PET-OMAD-S (machine-learned potential) gives NbTaMg4N6 (Cm, monoclinic) ((100) biaxial strain, ε∥ = +2.4%, ε⊥ = 0) an E(ε) − E(0) of 12.03 meV per atom and a mean in-plane normal stress in the tension-positive convention of 5.859 GPa.

HSE06 gives Li2RbSbBr6 (R-3, rhombohedral) ((0001) biaxial strain, ε∥ = +1.6%, ε⊥ = 0) (remark: without LO-TO splitting) a top zone-centre optical mode of 247 cm⁻¹.

r2SCAN predicts that Cd2HgMgTe4 (Pmm2) (remark: without LO-TO splitting) has a top zone-centre optical mode of 252 cm⁻¹.

AM05 predicts that α-titanium (uniaxially strained by +1% along [11-20]) has a lowest Γ-point phonon frequency excluding acoustic modes (imaginary reported as negative) of 128.5 cm⁻¹.

PBEsol gives Zn2Mg3S4Te (P1, triclinic) a one-third of the trace of the high-frequency dielectric tensor of 5.346 and a n_avg (long-wavelength limit, mean over directions) of 2.312.

GFN1-xTB (tight binding) predicts that B1 lead monotelluride (uniaxially strained by +2.4% along [111]) has a lowest Γ-point phonon frequency excluding acoustic modes (imaginary reported as negative) of -46.35 cm⁻¹.

r2SCAN gives Al7Sr2Mg (P-4m2, tetragonal) a ρ of 2.825 g/cc, a ⟨dNN⟩ of 2.815 Å, an a of 4.458 Å, a cell length c of 11.49 Å and an average Sr-site bond length (16 nearest neighbors) of 3.524 Å.

TPSS predicts that ZnCd2MgS2O2 (Pm, monoclinic) (remark: doubtful: it includes the strain energy of another functional's geometry) has a mixing enthalpy with respect to Pm MgCd2ZnO4 and Pm MgCd2ZnS4 of -2.386 meV per atom.

HSE06 gives Hf3FeMn2Sb6 (P-31m, trigonal) a density of states N(E) averaged over approximately EF ± 0.4 eV of 0.250 states/eV per atom, an electron spin polarization in an energy window around EF of -6.24 %, a largest local magnetic moment (spin contribution) of 4.422 μB and a mixing enthalpy with respect to P-3m1 MnHfSb2 and P-3m1 FeHfSb2 of -75.32 meV per atom.

HSE06+BSE predicts that BiRbKCsF6 (R3, rhombohedral) has a lowest direct exciton binding energy of 2.005 eV, a photon energy of the first optically allowed exciton resonance of 4.354 eV and a refractive index n at 589 nm with electron-hole interaction of 1.641.

WC gives Pd3Pt6Sc2Y (C2/m, monoclinic) (remark: doubtful: it includes the strain energy of another functional's geometry) a mixing enthalpy with respect to P4/mmm YPt2Pd and P4/mmm ScPt2Pd of 9.822 meV per atom.

GLLB-SC predicts that CaBa2Te3 (P-3m1, trigonal) has a direction-averaged hole mass mh (harmonic mean) of 0.473 m₀.

PBEsol gives Li2PtO3 (C2/m) (at 5 GPa) a static dielectric constant of 15.4.

HSE06 predicts that Sb4AlP4As (I-4m2, tetragonal) (remark: without LO-TO splitting) has a top zone-centre optical mode of 425 cm⁻¹.

HSE06 gives NiMg3O4 (Pm-3m, cubic) (uniaxially strained by -3% along [110]) an atomic volume of 9.0 Å^3/atom.

PBEsol gives Al2Ga2As3Sb (Cmm2, orthorhombic) (+3% uniaxial deformation along [010], cell otherwise fixed) (remark: without LO-TO splitting) a top zone-centre optical mode of 343 cm⁻¹.